According to LAK + Landauer transport, Mo substituting for Si at the (113) twin boundary in C54 TiSi2 (2.79 solute atoms per nm², with a the shortest axis and c the longest) (remark: the same calculation in r2SCAN missed its lab check on pure metals' clean boundaries; may not be converged) has a ΔRA relative to the clean boundary of 0.1 fΩ m², a resistance-area product of 1.76 fΩ m², an average probability of electron reflection of 51.5 % and a Landauer conductance per unit area of 0.2929 ×10¹⁵ S/m².